Simulation summary

When FeBiLaScO6 (R3, rhombohedral) is calculated with PBEsol (remark: not the ground state), the polycrystalline shear modulus in the Voigt-Reuss-Hill approximation is 57.64 GPa, the Young's modulus E in the Hill approximation is 149.1 GPa, the elastic constant C11 is 253.5 GPa, the elastic constant C12 is 123.8 GPa, the elastic constant C13 is 71.00 GPa and the elastic constant C33 is 130.8 GPa.
We ran LDA on a nanosheet of SnGeSeTe (P2_1/m, monoclinic) (1L nanosheet) (remark: doubtful) and found that its EA is 3.68 eV.
When the (11-20) CdPbSSe surface (R3m, rhombohedral) (8.5 Å thin film) is calculated with r²SCAN (remark: doubtful: it includes the strain energy of another functional's geometry), the surface formation energy is 0.32 J m-2.
When the (11-20) Al3GaSb4 surface (R3m, rhombohedral) (8.7 Å thin film) is calculated with PBEsol, the calculated minimum direct band gap is 1.080 eV.
We ran LDA on a nanosheet of alpha-PtO2 (P-3m1, trigonal) (4L) and found that its cleavage energy Ecl is 0.21 J m-2.
We ran PBE on Ni3P2Cl2 (C2/m, monoclinic) and found that its density of electronic states g(E) within roughly 0.2 eV on either side of the Fermi level is 0.477 states/eV per atom, its polycrystalline shear modulus in the Voigt-Reuss-Hill approximation is 31.77 GPa, its Young's modulus E in the Hill approximation is 84.21 GPa, its Voigt-Reuss-Hill Poisson ratio ν_VRH is 0.325, its longitudinal wave speed cL in a polycrystal is 5.070 km s⁻¹ and its polycrystalline transverse sound velocity is 2.579 km s⁻¹.
We ran r²SCAN on the Ga(Zn) defect in Zn3V (Pm-3m, cubic) (on 1 of 24 sublattice sites) and found that its substitutional energy is -0.58 eV.
We ran MACE-MPA-0 (machine-learned potential) on GaAl2Li3O6 (P31m, trigonal) and found that its formation energy per atom is -2.42 eV/atom.
When Sn3SiC4 (P-43m, cubic) is calculated with PBEsol+D3(BJ), the formation energy per atom is 0.57 eV/atom.
When the (1 1 0) PdCoFe2 surface (P4/mmm, tetragonal) (7.6 Å thin film) is calculated with PBEsol, the net magnetization is 1.96 μB per atom.
We ran r²SCAN+D3(BJ) on a sheet of monoclinic GeAs (C2/m) (1 layer) and found that its EA is 3.68 eV.
We ran rSCAN on TaScO4 (C2/m, monoclinic) (remark: doubtful: it includes the strain energy of another functional's geometry) and found that its formation energy per atom is -3.50 eV/atom.
We ran r²SCAN+rVV10 on the I(Se) defect in 1T-PtSe2 (on 1 of 18 sublattice sites) and found that its density of electronic states g(E) within roughly 0.4 eV on either side of the Fermi level is 0.270 states/eV per atom.
We ran PBE on the O(C) defect (site 2 of 3) in Nb5TiC3N3 (Cm, monoclinic) (with 16.7% oxygen) and found that its cell parameter a is 13.68 Å, its length of lattice vector b is 3.130 Å, its cell length c is 6.294 Å, its avg. dopant–NN distance (6 neighbors) is 2.340 Å and its relative change in volume per atom is 0.184 %.
We ran MACE-MPA-0 (machine-learned potential) on CuAl (R-3m, rhombohedral) and found that its formation energy per atom is -0.13 eV/atom. In experiments on CuAl (C2/m), the formation enthalpy is -9.8 kcal/mol (298 K).
When FeRuTaSc (P4mm, tetragonal) is calculated with RPBE (remark: doubtful), the mean magnitude of the group velocity on the Fermi surface is 3.341 10⁵ m/s.
We ran PBE on the (1 0 0) AgCa surface (Cmcm, orthorhombic) (4.1 Å thin film) and found that its surface formation energy is 0.64 J m-2.
We ran PBE on BaZn2Ga2 (P4/nmm) and found that its density of electronic states g(E) within roughly 0.2 eV on either side of the Fermi level is 0.473 states/eV per atom.
We ran SCAN on a (100) slab of MoW2Si6 (~12 Å thick ({112} of the parent tetragonal lattice)) and found that its density of electronic states g(E) within roughly 0.2 eV on either side of the Fermi level is 0.286 states/eV per atom.
We ran r²SCAN on the V(Mo)^{×} defect in MoWN2 (Pmm2, orthorhombic) (32-atom host supercell) and found that its density of electronic states g(E) within roughly 0.4 eV on either side of the Fermi level is 0.446 states/eV per atom.
We ran SevenNet-0+D3(BJ) (machine-learned potential) on Ca4AsSbO (I4mm, tetragonal) and found that its elastic constant C44 is 19.06 GPa, its Voigt-Reuss-Hill Poisson ratio ν_VRH is 0.306, its longitudinal wave speed cL in a polycrystal is 4.697 km s⁻¹, its polycrystalline transverse sound velocity is 2.485 km s⁻¹ and its elastic Debye temperature θD is 288.5 K.
When the (1 0 0) tetragonal WO3 surface (P4/ncc, tetragonal) (7.9 Å thin film) is calculated with PBEsol, the calculated energy band gap is 1.90 eV. Experimentally, bulk WO3 (monoclinic) has a band gap of 2.6 eV (approximate value).
When the Zr(i)^{×} defect in Zr3HfO8 (Amm2, orthorhombic) (24-atom host supercell) is calculated with PBEsol, the largest displacement of a host atom is 0.198 Å.
We ran vdW-DF-cx on ZrHf2S2Se2Te2 (C2, monoclinic) (remark: doubtful: it includes the strain energy of another functional's geometry) and found that its mixing energy relative to Hf3S2Se2Te2 and Zr3S2Se2Te2 in the C2 structure is 0.479 meV/atom.